Calculated properties

We ran r²SCAN on Pd₁₅Y₄Sb in P4/mmm and found that its avg. Bader vol. (Y) is 13.2 Å3, its avg. Bader vol. (Pd) is 18.0 Å3 and its avg. Bader vol. (Sb) is 17.0 Å3.